Q: What does ωB97M-V//ωB97X-D3(BJ) give for the gas-phase dissociation SiMe(NEt2) → Si(NEt2) + CH3 (remark: not checked against measurements)?
A: The bond dissociation energy at 0 K is 3.16 eV.

Task: estimate the scalar-relativistic ωB97M-V result for a pair of neutral Rh and Bi atoms in vacuum (lowest electronic state found, relative to the separated-atom limit) (remark: not checked against measurements).
Answer: interaction energy (0.4 Å apart) 8314.3 eV, interaction energy (0.45 Å apart) 5814.8 eV, interaction energy (0.5 Å apart) 4200.6 eV, interaction energy (0.6 Å apart) 2351.4 eV, interaction energy (0.7 Å apart) 1364.5 eV and interaction energy (0.8 Å apart) 810.1 eV